wurtz-stannite Cu2CdSiSe4, mercury atom occupying a cadmium lattice site, 1 in 4 by PBEsol => substitutional energy 0.69 eV
Pt3Si in C2/m, #12, tin atom occupying a silicon lattice site, 1 in 8 by PBEsol => substitutional energy 1.27 eV
SbAs3Te6 in P2_1/m, #11, sulfur atom occupying an antimony lattice site, 1 in 4 by r2SCAN+rVV10 (remark: doubtful: it includes the strain energy of another functional's geometry) => substitutional energy 1.28 eV
orthorhombic BaTiO3, arsenic atom occupying a titanium lattice site, 1 in 6 by HSE06 (remark: doubtful: it includes the strain energy of another functional's geometry) => substitutional energy 7.59 eV
LaAu2Ge2 in I4/mmm, #139, copper atom occupying a gold lattice site, 1 in 10 by HSE06 => substitutional energy 0.03 eV
beta′-Mg9Si5, lead atom occupying a magnesium lattice site (4-fold site), 1 in 18 by LDA (remark: doubtful: it includes the strain energy of another functional's geometry) => substitutional energy 1.35 eV
ordered In0.8Al0.2P0.8Sb0.2 in I-4m2, #119, arsenic atom occupying a phosphorus lattice site (next to 4 In), 1 in 12 by WC (remark: doubtful: it includes the strain energy of another functional's geometry) => substitutional energy -0.03 eV
K2Cu3Ge5O14 in P-1, #2, gallium atom occupying a germanium lattice site (site 3 of 3), 1 in 5 by r2SCAN => substitutional energy 0.37 eV
Al4N3P in P3m1, #156, tellurium atom occupying a phosphorus lattice site, 1 in 4 by TPSS (remark: doubtful: it includes the strain energy of another functional's geometry) => substitutional energy 2.15 eV
Ga5AlAs2Sb4 in Pm, #6, tin atom occupying an aluminum lattice site, 1 in 4 by r2SCAN+SOC (remark: doubtful: it includes the strain energy of another functional's geometry) => substitutional energy 1.07 eV
AsO2, bromine atom occupying an oxygen lattice site (site 1 of 3) in a sheet, 1 in 16 by HSE06 (remark: doubtful: it includes the strain energy of another functional's geometry) => substitutional energy 1.32 eV
ScZrN2 in R-3m, O substituting for N, 1 in 14 by PBEsol => substitutional energy -1.89 eV
Ti2ZnN MAX phase, bismuth atom occupying a zinc lattice site, 1 in 8 by LDA (remark: doubtful: it includes the strain energy of another functional's geometry) => substitutional energy -0.73 eV
CuPSe in Pnma, #62, zinc atom occupying a copper lattice site, 1 in 8 by PET-OMat-S (machine-learned potential) => substitutional energy -0.28 eV
Pb3O4 in Pbam, #55, scandium atom occupying a lead lattice site (site 2 of 2), 1 in 12 by PBEsol => substitutional energy -4.34 eV
AuSnSbTe3 in P2_1/m, #11, bismuth atom occupying a tellurium lattice site (next to 3 Au, 1 Sb and 2 Sn), 1 in 12 by PBEsol => substitutional energy 0.44 eV